When rhombohedral La$_{8}$CoPd$_{3}$ intermetallic (R$\bar{3}$m) is calculated with PBEsol, the volume per atom is 29 Å^3/atom.